DFT results

* Hf2Ti2Te3Se3 (P-1), 2 + 2 superlattice: DFT-PBEsol density 7.764 g/cm³, mean distance to the nearest neighbour 2.631 Å, lattice constant a 6.674 Å, lattice constant b 7.435 Å, lattice constant c 9.536 Å, mean distance from Te to its 3 nearest neighbours 2.801 Å